DFT results

## amorphous Ga-Zn-O with Ga:Zn = 1:1, Ga atom (bonded to 4 O; 3.86 Å from the defect) at interstitial H (charge -1; as a hydroxyl; nearest metals Zn at 2.4 Å, Zn at 2.5 Å, Ga at 2.6 Å, Ga at 2.8 Å and Zn at 3.0 Å)
LAK on r²SCAN geometries results
remark: such values missed their lab check; a learned potential made the glass; metals trap two of the electrons; includes a lasting rearrangement of the glass
C_Q(⁷¹Ga): -19.6 MHz

## non-crystalline Ga2O3, Ga atom (bonded to 4 O; 3.65 Å from the defect) at an O vacancy (charge 0; the missing O was bonded to 3 Ga; nearest metals Ga at 1.4 Å, Ga at 1.7 Å, Ga at 2.3 Å, Ga at 3.3 Å and Ga at 3.4 Å)
LAK on r²SCAN geometries results
remark: such values missed their lab check; a learned potential made the glass; includes a lasting rearrangement of the glass
C_Q(⁷¹Ga): -13.8 MHz

## amorphous In-Ga oxide (In:Ga = 1:1), Ga atom (bonded to 4 O; 3.03 Å from the defect) at an O vacancy with one H 2.6 Å away (charge -1; as H on metal; the missing O was bonded to 2 In and 1 Ga; the metals nearest to the vacant site are Ga at 1.6 Å, In at 1.9 Å, In at 2.0 Å, Ga at 3.6 Å and In at 3.7 Å)
DFT-r2SCAN results
remark: such values missed their lab check; a learned potential made the glass; metals trap two of the electrons, and in HSE06 such forms are almost never as stable as charge +1
C_Q(⁷¹Ga): -8.2 MHz
quadrupolar asymmetry parameter η_Q: 0.55

## amorphous In-Ga oxide (In:Ga = 1:5), Ga atom (bonded to 4 O; to 5 O without the defect; 3.02 Å from the defect) at an O vacancy (charge +2; the missing O was bonded to 1 In and 2 Ga; nearest metals Ga at 1.7 Å, Ga at 2.3 Å, In at 2.5 Å, Ga at 3.0 Å and Ga at 3.2 Å)
HSE06 on r²SCAN geometries results
remark: such values missed their lab check; a learned potential made the glass; the sign means little, as η is near 1
C_Q(⁷¹Ga): 14.8 MHz